Calculations on bis(N,N'-diisopropylacetamidinato)manganese adsorbed on a full inhibitor layer of (dimethylamino)trimethylsilane (bound by SiMe3(NMe2) + H* → SiC3H9* + C2H7N; 0.7 per nm²) on methylated amorphous SiO₂ with 2.8 Si-CH₃/nm² and 1.4 OH/nm² (model of SiOCH) (at a gas pressure of 10 Pa, in a 1.45 nm² simulation cell) with transition-state theory on HSE06-D3(BJ)//r2SCAN+rVV10 (remark: not checked against measurements; one patch of a glass that a learned potential made; the slab may have a lower form; with estimated vibrations) yield a log10 of the fractional coverage of physisorbed or chemisorbed intact molecules in equilibrium with the gas at 250 °C, not counting reactions of -6.2.

Calculations on MoCl5 adsorbed on β-Si₃N₄(0001) slab with surface densities of 6.0 nm⁻² for Cl and 6.0 nm⁻² for NH (at a gas pressure of 10 Pa, in a 1.50 nm² simulation cell) with transition-state theory on HSE06-D3(BJ)//r2SCAN+rVV10 (remark: not checked against measurements) yield a log10 of the fractional coverage of physisorbed or chemisorbed intact molecules in equilibrium with the gas at 250 °C, not counting reactions of -8.5.